Computed values

B3LYP-D4/C-PCM with no outer waters predicts that [YF2(H2O)6]⁺(aq) (dodecahedral, singlet) has a bond distance R(Y–F) of 2.126 Å, a shortest Y–OH2 bond length of 2.455 Å and a longest Y–O(H2O) bond of 2.508 Å.